* La₂AsSe in #15: AM05 DOS within ~0.4 eV of E_F 0.425 states/eV per atom
* FeReP, (010) film, film thickness ~8 Å: MS-PBEl calculated band gap 0.00 eV
* Al₄GaInSbAs₅ in #8: M06 calculated band gap 1.74 eV
* Pb₂NaRbSbAs in #8: DFT-r2SCAN (remark: doubtful) electron effective mass m* 0.29 m₀
* AlIn₃P₂SbAs in #8: MACE-MPA-0 (machine-learned potential) arithmetic mean of the Voigt and Reuss shear moduli 25.42 GPa, VRH Young's modulus 66.86 GPa, maximum phonon frequency at Γ (simulation cell) 368.8 1/cm, E_mix (ref. In₃AlP₂As₂ and In₃AlP₂Sb₂, both Cmm2) 9.165 meV atom⁻¹, Voigt-Reuss-Hill Poisson ratio ν_VRH 0.315, empirical-model Hv 3.838 GPa
* Ga₄InIr₅ in #123: SevenNet-0 (machine-learned potential) formation energy from the elements -0.34 eV per atom
* CrTi₂CN₂ in #107, Va(Cr)⁰ center, cell size N_atoms = 30: DFT-r2SCAN (remark: not the ground state) DOS within ~0.4 eV of E_F 0.174 states/eV per atom, near-E_F spin polarization -6.69 %, cell spin magnetic moment 10.97 Bohr magnetons, maximum local spin moment 2.353 Bohr magnetons
* Fe₅Hf in #216, Cu(Fe) center (16-fold site), substituted fraction x = 1/20: DFT-HSE06 (remark: doubtful: it includes the strain energy of another functional's geometry) energy of substitution 1.53 eV